Calculated properties

Task: estimate the r²SCAN+rVV10 result for zinc tetracyanidoborate (space group P-3m1, no. 164).
Answer: ΔE(VB1–VB2) 0.00 eV

Task: estimate the r²SCAN result for Na4MgTeO6 (space group C2).
Answer: ΔE(VB1–VB2) 0.02 eV

Task: estimate the r²SCAN result for Cu<sub>2</sub>F<sub>2</sub>SeSr<sub>2</sub>Te (space group P4mm, no. 99).
Answer: ΔE(VB1–VB2) 0.00 eV

Q: What does r²SCAN give for Ba<sub>7</sub>N<sub>16</sub>Sr<sub>5</sub>W<sub>4</sub> (space group P2<sub>1</sub>, no. 4)?
A: The ΔE(VB1–VB2) is 0.00 eV.

Task: estimate the r²SCAN+rVV10 result for CuMgRbTe<sub>2</sub> (space group Cmme, no. 67).
Answer: ΔE(VB1–VB2) 0.03 eV

Task: estimate the r²SCAN+rVV10 result for S<sub>4</sub>Sb<sub>2</sub>Sr (space group Cmcm, no. 63).
Answer: ΔE(VB1–VB2) 0.20 eV

Task: estimate the r²SCAN result for AgLiO (space group I4/mmm, no. 139).
Answer: ΔE(VB1–VB2) 0.77 eV

Q: What does r²SCAN give for FMgNa<sub>2</sub>O<sub>4</sub>P (space group Pbcn, no. 60)?
A: The ΔE(VB1–VB2) is 0.00 eV.

Q: What does r²SCAN+rVV10 give for Ca<sub>2</sub>K<sub>2</sub>S<sub>6</sub>U (space group C2/m, no. 12)?
A: The ΔE(VB1–VB2) is 0.21 eV.

Q: What does r²SCAN give for CaB3O4(OH)3 (space group P21/c)?
A: The ΔE(VB1–VB2) is 0.00 eV.

Task: estimate the r²SCAN result for As<sub>2</sub>O<sub>6</sub>TiZn (space group Cm, no. 8).
Answer: ΔE(VB1–VB2) 0.00 eV

Task: estimate the r²SCAN result for Ge<sub>2</sub>O<sub>8</sub>ScTa (space group I-4m2, no. 119).
Answer: ΔE(VB1–VB2) 0.08 eV

Q: What does r²SCAN+rVV10 give for C<sub>8</sub>H<sub>20</sub>AuClN<sub>4</sub>O<sub>2</sub> (space group C2/c, no. 15)?
A: The ΔE(VB1–VB2) is 0.00 eV.

Q: What does r²SCAN give for HfLiS<sub>4</sub>Y (space group Imma, no. 74)?
A: The ΔE(VB1–VB2) is 0.06 eV.

Q: What does r²SCAN+rVV10 give for C14H9CuN6S (space group Ama2)?
A: The ΔE(VB1–VB2) is 0.00 eV.

Task: estimate the r²SCAN+rVV10 result for GaRbS<sub>2</sub> (space group C2/c, no. 15).
Answer: ΔE(VB1–VB2) 0.00 eV

Task: estimate the r²SCAN+rVV10 result for Pb<sub>3</sub>SnTe<sub>4</sub> (space group P4/mmm, no. 123).
Answer: ΔE(VB1–VB2) 0.42 eV

Task: estimate the r²SCAN+rVV10 result for C<sub>5</sub>H<sub>9</sub>N<sub>3</sub>S (space group P-1, no. 2).
Answer: ΔE(VB1–VB2) 0.02 eV

Q: What does r²SCAN+rVV10 give for SiPF (space group R3m)?
A: The ΔE(VB1–VB2) is 0.00 eV.

Q: What does r²SCAN+rVV10 give for Li3ScI6 (space group C2)?
A: The ΔE(VB1–VB2) is 0.00 eV.

Task: estimate the r²SCAN+rVV10 result for SrLaAgTe3 (space group Cmcm).
Answer: ΔE(VB1–VB2) 0.00 eV

Q: What does r²SCAN+rVV10 give for BeHg<sub>4</sub>Se<sub>5</sub> (space group I-4, no. 82)?
A: The ΔE(VB1–VB2) is 0.00 eV.

Task: estimate the r²SCAN result for AsF<sub>6</sub>LiTl<sub>2</sub> (space group Fm-3m, no. 225).
Answer: ΔE(VB1–VB2) 0.66 eV

Q: What does r²SCAN give for Ag<sub>2</sub>BiS<sub>4</sub>Y (space group P2/m, no. 10)?
A: The ΔE(VB1–VB2) is 0.59 eV.